At the optB88-vdW//rev-vdW-DF2 level, the reaction Ru(C2H5)Cp(CO)2* → Ru(C2H5)Cp(CO)* + CO* on Ru(0001) (remark: this method puts whole depositions too far uphill) shows a reaction energy at infinite separation of the adsorbed species of -0.60 eV. According to RPBE//rev-vdW-DF2, the reaction Al(CH3CH(CH2)CH3)2Cl* → Al(CH3CH(CH2)CH3)2* + Cl* on Al/Sc-terminated Al3Sc(111) (remark: this method puts whole depositions too far uphill) has a reaction energy at infinite separation of the adsorbed species of -0.15 eV. At the optB88-vdW//rev-vdW-DF2 level, the reaction CH3C(C)CH2* → CH3C(C)CH* + H* on Al-terminated γ-TiAl(110) (remark: not checked against measurements) shows a reaction energy at infinite separation of the adsorbed species of -0.41 eV. At the rev-vdW-DF2//r2SCAN+rVV10 level, the reaction C6H18NSi2* + H2O → SiMe3(NHSiMe3) + OH* at a full inhibitor layer of hexamethyldisilazane (bound by SiMe3(NHSiMe3) → Si2C6H18N* + ½ H2; 2.0 per nm²) on clean W(110) surface (slab cell with a surface area of 1.48 nm²) (remark: r2SCAN+rVV10 missed its lab check on layers' densities and losses; some of the layer's molecules broke further as it was packed) shows a reaction energy from the separated reactants to the adsorbed products of -0.94 eV, a reaction energy between isolated reactants and isolated products of -0.11 eV, a reaction energy from the separated reactants to the separated products, with the surface annealed of -0.46 eV and an E_des of the gaseous product of 0.84 eV. According to ωB97M-V//r2SCAN+rVV10, the reaction O-[C4H12NSi]* + Hf(OtBu)4 → O-Hf(OtBu)3* + [C4H12NSi]OtBu (Hf(OtBu)4 = tetrakis(tert-butoxo)hafnium) at a full inhibitor layer of bis(dimethylamino)dimethylsilane (bound by SiMe2(NMe2)2 + H* → SiC4H12N* + C2H7N; 1.7 per nm²), less one molecule per cell, on amorphous HfO2 with 6.7 OH per nm² (1.19 nm² cell) (remark: not checked against measurements; one patch of a glass that a learned potential made) has a reaction energy from the separated reactants to the adsorbed products of -0.87 eV and a reaction energy between isolated reactants and isolated products of -0.07 eV. At the optB88-vdW//rev-vdW-DF2 level, the MoSi2(10-11) surface reaction CH3CHCH* → CH2CHCH* + H* (hexagonal crystal structure, Si-terminated slab) (remark: not checked against measurements) shows a reaction energy at infinite separation of the adsorbed species of 0.00 eV. According to r2SCAN+rVV10//rev-vdW-DF2, the decomposition of adsorbed Al(acac)(CH3CH(CH2)CH3)2 to adsorbed Al(CH3CH(CH2)CH3)2 and adsorbed acetylacetonate on the Al/Rh-terminated (110) surface of RhAl (acac: acetylacetonate) (remark: this method puts whole depositions too far uphill) has a reaction energy at infinite separation of the adsorbed species of 0.45 eV. According to r2SCAN+rVV10, the reaction O-[C5H13O2Si]* + Hf(NMe2)4 → O-Hf(NMe2)3* + [C5H13O2Si]NMe2 (Hf(NMe2)4 = tetrakis(dimethylamido)hafnium) at a full inhibitor layer of trimethoxy(propyl)silane (bound by Si(nPr)(OMe)3 + H* → SiC5H13O2* + CH4O; 1.6 per nm²) on amorphous Ta2O5 with 4.7 OH per nm² (1.27 nm² cell) (remark: not checked against measurements; one patch of a glass that a learned potential made; other bonds change too; the slab has a lower form) has a reaction energy from the separated reactants to the adsorbed products of -0.73 eV.